Simulation summary

Crystal & Space group & System & Functional & Remark & ⁷³Ge Fermi contact hyperfine interaction [MHz] & b(⁷³Ge) (hyperfine tensor with A∥ = a + 2b) [MHz] \\
\hline
diamond-cubic Ge & #227 & P–vacancy complex (PGe–VGe), at the measured lattice, charge -2, spin 1/2, about Cs symmetry, nucleus: Ge with 3 Ge at 2.48 to 2.53 Å, with the most spin, mean of 2 alike & PBEsol on HSE06 geometries & probably depends on the cell's size; sensitive to the k-mesh; the isotropic part lacks core polarization & -124 & -4.08 \\
alpha-Al$_2$O$_3$ & #167 & Ca–Ge complex (CaAl–GeAl), charge +2, spin 1, about C1 symmetry, nucleus: Ge with 6 O at 1.87 to 1.93 Å, part of the defect, 5.3 Å from the atom with the most spin & PBEsol on HSE06 geometries & the isotropic part lacks core polarization & 0.34 & -0.01 \\
alpha-quartz GeO$_2$ & #152 & Si–Y complex (SiGe–YGe), charge 0, spin 1/2, about C1 symmetry, nucleus: Ge with 4 O at 1.73 to 1.80 Å, 1.8 Å from the atom with the most spin & PBEsol on HSE06 geometries & a lower, rearranged state exists; the isotropic part lacks core polarization & 18.4 & 0.30 \\